DFT results

C₁₈H₁₇N₃O₂ (space group P-1, no. 2) by HSE06 hybrid DFT => calculated least direct gap 3.22 eV, calculated band gap with spin-orbit coupling 3.21 eV
PdInGa2 (space group Cmcm) by r2SCAN meta-GGA => mean Bader basin volume (Pd) 19.5 Å³, mean Bader basin volume (In) 19.2 Å³, mean Bader basin volume (Ga) 16.8 Å³
Zr₅Al₃ (space group I4/mcm, no. 140) by r2SCAN meta-GGA => log moment slope with log volume 1.00, hydrostatic bulk modulus 107 GPa
Hg2MnF8 (space group C2/m) by HSE06 hybrid DFT => calculated band gap 3.65 eV
Rh₅Ga₂Sb (space group Pbam, no. 55) by r2SCAN meta-GGA => nearest neighbours (Rh–Ga) 2.47 Å, nearest neighbours (Rh–Sb) 2.53 Å
P2TeO6F2 (space group P-3) by r²SCAN+rVV10 => electron mass (in the ab plane) 2.1 m_e, electron mass (along c) 4.4 m_e
CaAg₂In₅ (space group Immm, no. 71) by r2SCAN meta-GGA => formation energy -0.21 eV/atom
Sr₄MgZn₃ (space group Pmm2, no. 25) by r2SCAN meta-GGA => field gradient Vzz (Mg) 0.98 ×10²¹ V/m², field gradient's asymmetry (Mg) 0.72, quadrupole coupling size (Mg) 4.73 MHz, highest NQR line (Mg) 1.31 MHz
Pb5SeS4 (space group I4/mmm) by r²SCAN+rVV10 => electron effective mass 0.19 m_e
SrRhIrSn₂ (space group P4/nmm, no. 129), 119Sn nuclear gamma resonance (NGR) spectrum by r2SCAN meta-GGA => mean isomer shift against CaSnO3 or SnO2 1.65 mm/s
La₂Ag₃In₄Ga (space group P-4m2, no. 115) by r2SCAN meta-GGA => electrons per atom (filled shells, Ga 4p) 2.2, band centre from the Fermi level (filled shells, Ga 4p) -3.08 eV
Pb5MnSb2O11 (space group Cmcm), 121Sb Mössbauer spectrum by r2SCAN meta-GGA => isomer shift against InSb (Sb) 7.58 mm/s, quadrupole coupling (Sb) 1.23 mm/s, field gradient Vzz (Sb) -2.82 ×10²¹ V/m², field gradient's asymmetry (Sb) 0.50
Y₃BiP₂ (space group P-3m1, no. 164) by r²SCAN+rVV10 => field gradient Vzz (Bi) -14.3 ×10²¹ V/m², field gradient's asymmetry (Bi) 0.00, quadrupole coupling size (Bi) 146 MHz, highest NQR line (Bi) 24.3 MHz, field gradient Vzz (P) -0.39 ×10²¹ V/m², field gradient's asymmetry (P) 0.00
AgMn₂InSe₄ (space group I-42m, no. 121) by r²SCAN+rVV10 => shear modulus 13.0 GPa, Young's modulus 36.2 GPa, Poisson ratio 0.39, density 5.18 g/cm³, hydrostatic bulk modulus 54.1 GPa, universal anisotropy index 0.93
Ba₉Sr₂Ca (space group P4/mmm, no. 123) by r2SCAN meta-GGA => site moments (Sr) 0.03 μB, site moments (Ca) 0.05 μB
Rb₆PbBr₈ (space group R-3, no. 148) by r²SCAN+rVV10 => electron effective mass 2.40 m_e
Ag₂Mg(CO₃)₂ (space group C2/m, no. 12) by r2SCAN meta-GGA => gap slope with pressure 20.9 meV/GPa, calculated gap slope with log volume -1.60 eV, calculated least direct gap slope with log volume -4.97 eV, hydrostatic bulk modulus 76.5 GPa
Y₄RhTe₂Se (space group P2/m, no. 10) by r²SCAN+rVV10 => unscreened plasma energy of free electrons 2.74 eV, least unscreened plasma energy over polarisations 2.44 eV, lowest plasmon 15.11 eV, sunlight absorbed by an opaque piece 61 %, daylight through a 10 nm film 46 %, width of hyperbolic range 0.00 eV
ScCu₂Ga₂ (space group P4/nmm, no. 129) by r2SCAN meta-GGA => plasma frequency 5.86 eV, rms Fermi velocity 6.60 ×10⁵ m/s, resistivity times mean free path 9.83 ×10⁻¹⁶ Ω m², lowest plasma frequency 5.37 eV, highest plasma frequency 6.10 eV, resistivity times mean free path along best axis 8.87 ×10⁻¹⁶ Ω m²
BaCaRh2Si2 (space group P4mm) by r²SCAN+rVV10 => magnetisation 0.028 T, spin polarisation at Fermi level -33 %
BaCaSiO₄ (space group P2₁/m, no. 11) by r2SCAN meta-GGA => energy above hull 50 meV/atom, cohesive energy 6.13 eV/atom, density 4.23 g/cm³
SrHfV₂O₈ (space group C2/m, no. 12) by r²SCAN shifted to the HSE06 gap => refractive index at 589 nm (nearly perpendicular to the bc plane) 1.96, refractive index at 589 nm (along b) 1.97, refractive index at 589 nm (at 5° from c) 2.03
Ni5GaAl4 (space group P4/mmm) by r2SCAN meta-GGA => nearest neighbours (Ni–Al) 2.48 Å, nearest neighbours (Ni–Ga) 2.49 Å
YCrO₃ (space group C2/c, no. 15) by r²SCAN+U => electron mass (along [10−1]) 0.66 m_e, electron mass (along b) 1.9 m_e, electron mass (along [101]) 1.9 m_e
Cs₂GaAlSe₄ (space group C2, no. 5) by r²SCAN+rVV10 => electrons per atom (filled shells, Se 4p) 4.8, band centre from the valence band top (filled shells, Se 4p) -1.59 eV
C₁₀H₁₈P₂Pb (space group C2/c, no. 15) by r²SCAN+rVV10 shifted to the HSE06 gap => refractive index at 589 nm (nearly perpendicular to the bc plane) 1.95, refractive index at 589 nm (at 8° from c) 2.14, refractive index at 589 nm (along b) 2.34
LaBiSe (space group P4/nmm, no. 129) by r²SCAN+rVV10 => states at the Fermi level per eV per atom of its element (La 5d) 0.024, states at the Fermi level per eV per atom of its element (La 4f) 0.009, states at the Fermi level per eV per atom of its element (Bi 6s) 0.013, states at the Fermi level per eV per atom of its element (Bi 6p) 0.12, states at the Fermi level per eV per atom of its element (Se 4p) 0.005
HfZrO (space group P2₁/c, no. 14) by r2SCAN meta-GGA (remark: metallic, and in good metals electrons carry most of the heat) => electronic thermal conductivity by Wiedemann Franz at 300 K 17 W/(m K), bulk over shear modulus 1.56, longitudinal sound speed 5.63 km/s, transverse sound speed 3.31 km/s, mean sound speed 3.67 km/s, Debye temperature 437 K, minimum lattice thermal conductivity 1.1 W/(m K)
C₁₂H₂₂ClNO₄ (space group P2₁, no. 4) by r²SCAN+rVV10 => hole mass (along b) 13 m_e, hole mass (at 3° from a) 15 m_e, hole mass (at 3° from the normal to the ab plane) 48 m_e
Y₃Rh₄Sn (space group R-3m, no. 166) by r2SCAN meta-GGA => interband ε2 (0.5 eV) 83, interband ε2 (0.75 eV) 61, interband ε2 (1 eV) 29, interband ε2 (1.25 eV) 20, interband ε2 (1.5 eV) 13, interband ε2 (2 eV) 11
CoPt₉Cu₂ (space group P4/mmm, no. 123) by r²SCAN with spin–orbit coupling => magnetic anisotropy constant 0.14 MJ/m³, magnetic anisotropy energy 0.16 meV per magnetic atom
LaPd3Si (space group Imma) by r2SCAN meta-GGA => width of hyperbolic range 0.00 eV, mean interband ε2 from 800 to 2500 nm 34